* lone Ir atom adsorbed on Ru(0001) with both in-plane lattice constants expanded by 3%: transition-state theory on PBEsol with r²SCAN+rVV10's prefactor (remark: not checked against measurements) jump rate per path along the easiest diffusion direction at 25 °C 3.2 s⁻¹, jump rate per path along the easiest diffusion direction at 100 °C 800 s⁻¹, jump rate per path along the easiest diffusion direction at 250 °C 430000 s⁻¹, jump rate per path along the easiest diffusion direction at 400 °C 1.4e+07 s⁻¹
* Cu self-adatom on Cu(100) with 25 at.% Al in the outermost layer: transition-state theory on r²SCAN+rVV10 (remark: not checked against measurements; the added element's arrangement is assumed) jump rate per path along the easiest diffusion direction at 25 °C 340 s⁻¹, jump rate per path along the easiest diffusion direction at 100 °C 36000 s⁻¹, jump rate per path along the easiest diffusion direction at 250 °C 7.1e+06 s⁻¹, jump rate per path along the easiest diffusion direction at 400 °C 1.3e+08 s⁻¹
* individual Ta atom on the (110) surface of W: transition-state theory on r²SCAN+rVV10 (remark: this method missed its lab check on barriers) jump rate per path along the easiest diffusion direction at 25 °C 0.40 s⁻¹, jump rate per path along the easiest diffusion direction at 100 °C 130 s⁻¹, jump rate per path along the easiest diffusion direction at 250 °C 99000 s⁻¹, jump rate per path along the easiest diffusion direction at 400 °C 3.9e+06 s⁻¹